According to ωB97M-V//ωB97X-D3(BJ), the unimolecular decomposition [NiPr2]⁺ (rearranged) → [CH3CHNCH(CH3)2]⁺ + CH3 in the gas phase (parent molecule: diisopropylaminyl radical) (remark: not checked against measurements) has a dissociation energy D_0 of 4.66 eV.
At the ωB97M-V//ωB97X-D3(BJ) level, the gas-phase dissociation Cu(allyl)⁻ → Cu + allyl⁻ (remark: not checked against measurements) shows a dissociation energy D_0 of 1.89 eV.
At the ωB97M-V//ωB97X-D3(BJ) level, the gas-phase dissociation Hf(NMe2)3(OAc)⁺ → Hf(NMe2)3⁺ + OAc (remark: not checked against measurements) shows a dissociation energy D_0 of 4.44 eV.
According to ωB97M-V//ωB97X-D3(BJ), the gas-phase dissociation Ti(CH2tBu)Cl3⁺ → TiCl3⁺ + CH2tBu (remark: not checked against measurements; the ion is at best metastable) has a dissociation energy D_0 of 2.10 eV.
At the ωB97M-V//ωB97X-D3(BJ) level, the gas-phase dissociation PtCl2(tmeda)⁺ → PtCl2 + tmeda⁺ (tmeda: tetramethylethylenediamine) (remark: not checked against measurements) shows a dissociation energy D_0 of 2.89 eV.
According to ωB97M-V//ωB97X-D3(BJ), the gas-phase dissociation As(OH)(OiPr)2⁺ → As(OH)(OiPr) + OiPr⁺ (rearranged) (remark: not checked against measurements) has a dissociation energy D_0 of 0.10 eV.
At the ωB97M-V//ωB97X-D3(BJ) level, the gas-phase dissociation YCl3(NMe3)⁻ → YCl2(NMe3) + Cl⁻ (remark: not checked against measurements) shows a dissociation energy D_0 of 2.47 eV.
At the ωB97M-V//ωB97X-D3(BJ) level, the gas-phase dissociation SeCl(NHtBu)⁻ (in loosely held pieces) → SeCl⁻ + NHtBu (remark: not checked against measurements) shows a dissociation energy D_0 of 1.97 eV.
According to ωB97M-V//ωB97X-D3(BJ), the gas-phase dissociation MgH(NEt2)⁺ → MgH⁺ + NEt2 (remark: not checked against measurements) has a dissociation energy D_0 of 2.84 eV.
At the ωB97M-V//ωB97X-D3(BJ) level, the gas-phase dissociation ScH(tBu)2⁻ (rearranged) → ScH(tBu)⁻ + tBu (remark: not checked against measurements; spin-contaminated) shows a dissociation energy D_0 of 2.40 eV.
At the ωB97M-V//ωB97X-D3(BJ) level, the gas-phase dissociation LaCl2(NEt2)⁺ → LaCl2 + NEt2⁺ (rearranged) (remark: not checked against measurements) shows a dissociation energy D_0 of 1.51 eV.
At the ωB97M-V//ωB97X-D3(BJ) level, the gas-phase dissociation SiCl2(NMe2)2⁺ → SiCl2(NMe2) + NMe2⁺ (rearranged) (remark: not checked against measurements) shows a dissociation energy D_0 of 1.91 eV.